First-principles data

compound  space group  case  functional  result
Ca2CdAsSb  Cmc21  -  rev-vdW-DF2  theoretical smallest direct gap 0.653 eV
Bi2S2Se  R3m  -  MACE-MPA-0+D3(BJ) (machine-learned potential)  shear modulus (Hill average) 18.67 GPa; Young's modulus (Hill average) 48.66 GPa; elastic constant C11 83.01 GPa; elastic constant C12 31.88 GPa; elastic constant C13 30.26 GPa; elastic constant C33 42.32 GPa
LuGe2NbO8  I-4  -  CAM-B3LYP  theoretical band gap 7.70 eV
Br4I2Rb2Te  I4/m  -  r2SCAN  static permittivity 8.1
Ba2H7Tc  Cm  shear strain of +6.75% between the [001] and [010] directions  B1WC  theoretical band gap 2.69 eV
half-Heusler GePtTi  F-43m  under uniaxial strain of +1% in the [001] direction  SOGGA11  volume 17.9 Å³ per atom
CdIn2O6Si  R-3  -  PBEsol  long-wavelength refractive index (mean over directions) 2.200
BaF6Hf  R-3m  -  r2SCAN  density 5.784 g/cm³; mean distance to the nearest neighbour 2.097 Å; lattice constant a 7.537 Å; lattice constant c 7.525 Å; mean distance from the Hf site to its 6 nearest neighbours 2.000 Å